{"formula": "InSn4Sb7", "sg": "P-3m1", "xc": "r²SCAN+rVV10", "density [g/cm³]": 7.01, "ΔE vs. competing phases [meV atom⁻¹]": 35, "cohesive energy [eV/atom]": 3.01, "total density of states (TDOS) at EF [per eV per atom]": 0.35}
{"formula": "ordered Sc₀.₅Ga₀.₅N", "sg": "Pna2₁, No. 33", "xc": "DFT-r2SCAN", "G-modulus [GPa]": 60, "modulus of elasticity in tension [GPa]": 160}
{"formula": "Ti₂Nb", "sg": "P6/mmm, No. 191", "xc": "DFT-r2SCAN", "heat of formation [eV/atom]": 0.08}
{"formula": "Ca₇ZrIrZn", "sg": "Cmcm, No. 63", "case": "wavelength: 633, thickness: 10", "xc": "DFT-r2SCAN", "mean absorption cross section per unit volume of a small sphere in water at wavelengths from 400 to 700 nm [μm² per μm³]": 49.2, "mean absorption cross section per unit volume of a small sphere in water at wavelengths from 700 to 1350 nm [μm² per μm³]": 7.8, "average interband ε2 from 800 to 2500 nm": 31.4}
{"formula": "CuAl₂Si₂As₅ (310) surface", "sg": "P1, No. 1", "xc": "DFT-r2SCAN", "remark": "may be polar", "surface energy per unit area [J m-2]": 0.86}
{"formula": "LaZn₃As₃", "sg": "Pnma, No. 62", "xc": "HSEsol", "heat of formation [eV/atom]": -0.71}
{"formula": "Cu₂MoO₄", "sg": "P1̄, No. 2", "case": "temperature: 300", "xc": "DFT-HSE06", "largest eigenvalue of the κl tensor at 300 K (HSE06 + BTE) [W/m·K]": 1.44, "isotopically pure mean κL at 300 K (HSE06, BTE) [W/m·K]": 1.02, "proportion of heat-carrying phonon scattering due to 4-phonon interactions at 300 K (Peierls-Boltzmann equation, HSE06 hybrid functional) [%]": 24.0, "mean free path above which phonons carry half of the heat at 300 K (Boltzmann transport, HSE06) [nm]": 6.6, "κ_lat (a axis, 300 K, HSE06 BTE) [W/m·K]": 1.37, "HSE06 phonon thermal conductivity in the b direction at 300 K from Boltzmann transport theory [W/m·K]": 0.66}
{"formula": "Cs₂Rb₂Se", "sg": "R3̄m, No. 166", "xc": "DFT-r2SCAN", "magnetization M [μ_B/atom]": 0.00}